First-principles data

| Compound | Symmetry | Theory | Result |
|---|---|---|---|
| MgBeTe2 | No. 115 | r2SCAN+rVV10 | convex hull distance ΔE_hull 69 meV/atom; atomization energy per atom 3.35 eV per atom; crystal density 4.34 g cm⁻³; SOC-corrected formation energy -0.666 eV per atom |
| Na3MnGa3O8 | No. 166 | r2SCAN+U | in-plane (ab) electron effective mass 1.4 m₀; effective electron mass in the c direction 2.9 m₀ |
| DyPdAs | No. 62 | r2SCAN | reflectivity at 450 nm 44 %; reflectivity at 550 nm 47 %; reflectivity at 633 nm 47 %; reflectivity at 650 nm 47 % |
| C12H14N2S6 | No. 2 | HSE06 | calculated band gap 1.63 eV |
| ZrAgB | No. 63 | r2SCAN | nearest-neighbour spacing d(B–B) 1.80 angstrom; nearest-neighbour Zr–B distance 2.50 angstrom; nearest-neighbour Ag–B distance 2.66 angstrom |
| Sc2Ni3Rh3 | Pmmm | r2SCAN | mean Bader effective charge Q_B of Sc 1.56 e; mean Bader effective charge Q_B of Ni -0.28 e; mean Bader effective charge Q_B of Rh -0.76 e |
| Sc5CS5 | No. 12 | r2SCAN | second-order elastic constant C44 53.6 GPa; second-order elastic constant C55 75.6 GPa; second-order elastic constant C66 60.8 GPa; second-order elastic constant C15 -16.2 GPa; second-order elastic constant C25 3.2 GPa; second-order elastic constant C35 7.2 GPa |
| CsFeH3CP2O10 | P21/c | r2SCAN+U+rVV10 | electron density-of-states effective mass 32 m₀; N_c at 300 K 4.6e+21 cm⁻³; ΔE to next CB (same spin) 0.00 eV; valence-band hole effective mass 6.1 m₀; valence-band density-of-states effective mass 11 m₀; effective density of states at the valence band edge at 300 K 8.9e+20 cm⁻³ |
| MgTaRu2 | P4/mmm | r2SCAN | shear modulus μ 93.8 GPa; Young's modulus 240 GPa; ν 0.28; crystal density 11 g cm⁻³; B 179 GPa; Ranganathan–Ostoja-Starzewski anisotropy index 0.29 |
| Sr2MnScSe5 | Cmc21 | r2SCAN+rVV10 | Fermi-level density of states 0.22 per eV per atom |
| La3MgBi5 | No. 193 | r2SCAN+rVV10 | second-order elastic constant C11 84.4 GPa; second-order elastic constant C12 53.6 GPa; second-order elastic constant C13 32.2 GPa; second-order elastic constant C33 98.6 GPa; second-order elastic constant C44 10.9 GPa |
| Sr2Pb7O16 | R-3 | r2SCAN | convex hull distance ΔE_hull 0.0 meV/atom; atomization energy per atom 4.11 eV per atom; crystal density 8.86 g cm⁻³; SOC-corrected formation energy -1.289 eV per atom |